HSE06//r²SCAN+rVV10 run on rearranged bare β-Si3N4(0001) after 3-for-1 replacement of nitrogen by bromine (1.3 N replaced per nm²), removal of one surface atom as SiBr4(g), 1.50 nm² slab cell (remark: not checked against measurements; a rebuilt layer, which a real surface needn't reach; an upper bound) finished: energy cost of removal at the easiest site found, with any ligands abstracted from the surface = 9.11 eV
RPBE//r²SCAN+rVV10 run on initially bare bixbyite In2O3(111), after adsorbing 10.1 HCl per nm², removal of one surface atom as H2O(g), 1.78 nm² cell (remark: not checked against measurements; a rebuilt layer, which a real surface needn't reach; an upper bound) finished: energy cost of removal at the easiest site found, with any ligands abstracted from the surface = 0.74 eV